Computed values

lanthanum ruthenium zinc carbide (La2Ru2Zn2C) (C2/m) was studied in r²SCAN, where its ⟨V_Bader⟩(La) equals 22.3 Å³, its ⟨V_Bader⟩(Ru) equals 20.3 Å³, its ⟨V_Bader⟩(Zn) equals 18.5 Å³ and its ⟨V_Bader⟩(C) equals 12.1 Å³.